compound & space group & case & functional & result & measured \\
\hline
Ni(VO)$_{2}$(PO$_{4}$)$_{2}$ & P2$_{1}$/c & - & r²SCAN+U & theoretical band gap 1.7 eV & - \\
Cs2K4SbP & R-3m & - & r²SCAN+rVV10 & formation energy -0.5 eV per atom & - \\
K$_{4}$BaS$_{3}$ & R$\bar{3}$m & - & DFT-r2SCAN & density 2.46 g/cm³; energy above competing phases 41 meV/atom; cohesive energy 3.30 eV/atom & - \\
MnO(OH) & Pmn21 & double counting: following, kelvin: 600 & PBEsol+DMFT at 600 K, paramagnetic & paramagnet's gap by DMFT 1.8 eV; paramagnet's largest lasting local moment along one axis by DMFT 3.9 μB; largest instantaneous local moment along one axis by DMFT 3.99 μB & - \\
delafossite LuAgO$_{2}$ & - & - & DD-RSH-CAM with spin-orbit coupling & theoretical band gap 4.4 eV & - \\
Lu$_{4}$Fe$_{3}$O$_{12}$ & C2/m & - & DFT-r2SCAN & density 8.22 g/cm³; energy above competing phases -5 meV/atom; cohesive energy 6.17 eV/atom & - \\
Pb$_{2}$CuF$_{6}$ & P2$_{1}$/c & - & r²SCAN+rVV10 & net magnetic moment 0.1 μB per atom & - \\
Mn$_{5}$Pd$_{13}$Ge$_{2}$ & Amm2 & - & DFT-PBE & net magnetic moment 1.2 μB per atom & - \\
LiZnFeF6 & P42nm & - & r²SCAN+U & net magnetic moment 0.0 μB per atom & - \\
Os$_{7}$IrB$_{2}$ & P3m1 & - & DFT-PBE & formation energy -0.1 eV per atom & - \\
YNiSb & F-43m & - & DFT-r2SCAN & energy to give off solid Sb 1.90 eV per Sb atom; mass that the first step gives off as Sb 12.9 % & - \\
ordered Hf$_{0.5}$Ti$_{0.5}$O$_{2}$ & C2/m & - & DFT-r2SCAN & density 6.28 g/cm³; energy above competing phases 55 meV/atom; cohesive energy 7.24 eV/atom & Hf0.5Ti0.5O2 (Pbcn): density 7.21 g/cm³ \\
LuCuAs$_{2}$ & P4/nmm & - & DFT-r2SCAN & density 9.01 g/cm³; energy above competing phases 4 meV/atom; cohesive energy 4.33 eV/atom; states at Fermi level 0.19 per eV per atom & - \\
TlGaCl$_{4}$ & I4$_{1}$/a & - & DFT-HSE06 & theoretical band gap 4.9 eV & - \\
SrNiO3 & P63mc & - & DFT-PBE & volume 12 Å³ per atom & - \\
Fe2GaIrO6 & R3 & - & DFT-r2SCAN & net magnetic moment 0.0 μB per atom & - \\
V$_{6}$Ni$_{16}$Si$_{7}$ G-phase & - & - & DFT-PBEsol & formation energy -0.5 eV per atom & - \\
Rb$_{2}$Mn$_{3}$O$_{4}$ & C2/c & - & DFT-r2SCAN & volume 16 Å³ per atom & - \\
Lu$_{2}$MgTiO$_{6}$ & Cm & - & r²SCANh & volume 12 Å³ per atom & - \\
LaRhBi & Pnma & - & DFT-PBE & density 9.98 g/cm³; energy above competing phases 21 meV/atom; cohesive energy 4.92 eV/atom; states at Fermi level 1.022 per eV per atom & - \\
BaCd$_{2}$CoO$_{5}$ & I4/mcm & - & DFT-r2SCAN & net magnetic moment 0.0 μB per atom & - \\
Li$_{3}$LaAs$_{2}$ & P$\bar{3}$m1 & - & DFT-r2SCAN & density 4.44 g/cm³; energy above competing phases -19 meV/atom; cohesive energy 3.58 eV/atom & - \\
Pd$_{3}$S$_{4}$Br$_{2}$ & C2/m & - & optB86b-vdW & volume 21 Å³ per atom & - \\
Ba$_{2}$YAsO$_{6}$ & Fm$\bar{3}$m & - & DD-r²SCANH with spin-orbit coupling & theoretical band gap 6.5 eV & - \\